[DFT-r2SCAN] Ni3In [P63/mmc]: D(E) averaged from about 0.4 eV below to about 0.4 eV above EF = 0.841 states/eV per atom, electron spin polarization in an energy window around EF = -42.07 %, largest single-site spin moment (m_max) = 0.296 Bohr magnetons
[mBEEF] MnSn2 (manganese distannide) [I4/mcm, #140], Lu_{Sn}, 1 in 16: D(E) averaged from about 0.4 eV below to about 0.4 eV above EF = 0.622 states/eV per atom, electron spin polarization in an energy window around EF = -33.38 %, total magnetic moment per cell = 27.84 Bohr magnetons, largest single-site spin moment (m_max) = 3.736 Bohr magnetons
[HSEsol] B2 MgTb, Mn_{Mg}, 25% Mn (remark: doubtful: the cells may be in different spin or electronic states, so their differences needn't come from the stated change): D(E) averaged from about 0.4 eV below to about 0.4 eV above EF = 0.706 states/eV per atom, electron spin polarization in an energy window around EF = 5.12 %, total magnetic moment per cell = 31.46 Bohr magnetons, largest single-site spin moment (m_max) = 6.282 Bohr magnetons
[mBEEF] RhAg2In [P4/mmm, #123], neutral Vac_{Ag}, 32-atom cell: D(E) averaged from about 0.4 eV below to about 0.4 eV above EF = 0.287 states/eV per atom